DFT results

pristine Mo(110) surface, reaction OH* → O* + H* (ligand's decomposition on a metal; following H2O → OH* + H), 1.12 nm² slab cell
functional: r2SCAN+rVV10
transition-state interatomic distance of the O–H bond broken in the reaction: 1.16 Å
lower-bound estimate of the transition structure's imaginary frequency: 1120 cm⁻¹

bare (010) surface of NiSi (space group Pnma, b < a and b < c), N atom (in C6H18N3Si; bonded to 2 C and Si; N-C 1.47 to 1.48 Å, N-Si 1.79 Å) of reacted SiH(NMe2)3 (split into C6H18N3Si (on Si) and H (on Ni)), adsorbed at a surface density of 0.89 × 10¹⁴ per cm²
functional: PBEsol ΔSCF on r2SCAN+rVV10 geometries
remark: not checked against measurements; the thin slab distorts; the surface is metastable, as it has a lower form; other products may be lower
N 1s XPS chemical shift vs. gas-phase SiH[N(CH3)2]3 (N bonded to 2 C and Si) after adding the surface's pre-adsorption work function: 0.31 eV

surface step TiF(ads) → Ti(ads) + F(ads) on C54-phase TiSi2(111) with Si termination
functional: rev-vdW-DF2
d(Ti–F) at the transition state for the bond being cleaved: 2.64 Å
ν_imag of the transition state (magnitude, slab frozen): 104 cm⁻¹
q_ads(TS), net Bader charge: 0.14 e
zero-point energy correction to the forward activation energy: -0.01 eV

CH3CH(CH3)OH adsorbed on W(110)
functional: detailed balance with unit sticking on optB88-vdW//rev-vdW-DF2
remark: the same calculation in rev-vdW-DF2 missed its lab check on binding energies
log10 of the thermal desorption rate constant k_des in s⁻¹ at 200 °C: 5.5
log10 of the thermal desorption rate constant k_des in s⁻¹ at 300 °C: 7.4
log10 of the thermal desorption rate constant k_des in s⁻¹ at 400 °C: 8.7

diamond cubic Si (Fd-3m), substitutional Cl impurity (Cl_Si), charge +2, spin 1/2, about C2v symmetry, nucleus: Si with 3 Si at 2.33 to 2.35 Å and 1 Cl at 2.47 Å, 4.42 Å from the atom with the most spin, mean of 2 alike
functional: PBEsol on HSE06 geometries
remark: another electronic state than HSE06's; the isotropic part lacks core polarization
isotropic ²⁹Si hyperfine parameter A_iso: -10.8 MHz
²⁹Si anisotropic hyperfine parameter b (with A∥ = a + 2b): -4.45 MHz

vacancy of S in free-standing monolayer WS2 (2H) under 2% biaxial compression
functional: r2SCAN+rVV10
remark: such values missed their lab check
(0/−) charge transition level above the VBM: 1.86 eV
(0/−) charge transition level below the CBM: 0.24 eV
ε(0/-1) − E_vac: -4.00 eV

a-InGaZnO4 at a low density of 5.53 g/cm³, In atom (bonded to 6 O; 2.57 Å from the defect) at interstitial H (charge +1; as a hydroxyl; nearest metals In at 2.6 Å, In at 2.6 Å, Zn at 2.8 Å, Ga at 3.0 Å and Ga at 3.0 Å)
functional: DFT-r2SCAN
remark: such values missed their lab check, which had only other elements; a learned potential made the glass
¹¹⁵In quadrupolar coupling constant C_Q: -109 MHz
EFG asymmetry parameter η: 0.73

wurtzite OZn, O monovacancy (V_O), charge +1, spin 1/2, about C3v symmetry, nucleus: Zn with 4 O at 1.96 to 2.01 Å, 5.26 Å from the atom with the most spin, mean of 3 alike
functional: DD-PBE0 on HSE06 geometries
remark: this charge is never the stable one; the isotropic part lacks core polarization
a_iso(⁶⁷Zn): 2.28 MHz
axial hyperfine parameter b(⁶⁷Zn) (where A∥ = a + 2b): 0.25 MHz

titanium-doped Hf0.5Zr0.5O2 in the polar Pca2_1 phase, Ti on 6.25% of cation sites, (111) film with ε_xx = ε_yy = 0% in the film plane, one Hf15Zr15Ti2O64 SQS supercell, all polar units switched together via the tetragonal phase
functional: r2SCAN+rVV10
remark: not checked against measurements
activation barrier for ferroelectric switching: 57.3 meV per formula unit
reaction energy of polarization switching, E_final − E_initial, without dopant rearrangement: 2.4 meV per formula unit
ferroelectric polarization P_s along c, half of the total reversal 2P_s: 53.5 μC cm⁻²
spontaneous polarization P_s perpendicular to the film plane: 31.2 μC cm⁻²

bare α-quartz SiO2(0001), closed by siloxane bridges, etch step (*O)4Si + H2O(g) → (*O)3Si(OH) + *OH (H2O breaking the Si-O back bond), 1.44 nm² cell
functional: RPBE//r2SCAN+rVV10
remark: not checked against measurements
energy of adsorption before reaction (negative = favourable): 0.03 eV
product energy minus the sum of the isolated reactant energies: 2.45 eV
relative energy of the product at the best site found (separated reactants as zero): 2.29 eV

adsorbed atomic N on Al/Ni-terminated, (110)-oriented NiAl predosed with O to a coverage of 10.7 × 10¹⁴ atoms/cm², simulation cell of 0.94 nm² in the surface plane
functional: rev-vdW-DF2
remark: this method missed its lab check on clean surfaces; the surface itself rearranges
formation energy (reference species: NH3(g), H2(g)): 0.30 eV
change in adsorbate binding energy from the clean surface (positive = weakened, negative = strengthened): -0.13 eV

Ba-substituted perovskite SrTiO3 (4 Ba on Sr sites per 8 formula units), one quasi-random cell, (110) film at +2% biaxial strain, space group Cc
functional: r2SCAN+rVV10
remark: not checked against measurements; for one orientation of the dopants
maximum displacement d_max of O from its ideal site: 0.08 Å

WSi2 (C11b), (114)[1-10] symmetric tilt GB, As on Si site, substituted for the most compressed Si atom, one solute atom per 0.82 nm² of grain boundary
functional: DFT-r2SCAN
remark: not checked against measurements
segregation energy E_seg (zero: solute substituting in bulk WSi2, negative: bound): 0.03 eV

the intrinsic stacking fault on (111) in a random fcc Cu0.833Zn0.167 alloy, without segregation
functional: RPBE on r2SCAN geometries
remark: the same calculation in r2SCAN missed its lab check
SFE: 7.8 mJ/m²

m-HfO2, Rh-on-Hf substitution (Rh_Hf), N↑ − N↓ equivalent to 1 μB at q = -2 and 0 μB at q = -3, higher-lying local minimum at q = -3
functional: HISS
remark: a lower electronic state was found; one vibration describes it poorly; such barriers missed their lab check, and real ones can be far lower
E_b,n (classical, CC diagram, q = -2 before capture): 0.23 eV
Marcus electron-capture barrier, q = -2: 0.16 eV

polar orthorhombic (Pca21) HfO2 with Sr on 3.12% of the cation sites and compensating vacancies on 1.56% of the O sites, (001) thin film under -3% biaxial strain, one quasirandom Hf31SrO63 supercell
functional: r2SCAN+rVV10
unit-cell volume per cation site: 32.04 Å^3
mean polar displacement of the anions from their fluorite sites: 0.304 Å
mean in-plane stress (tensile positive): -15.3 GPa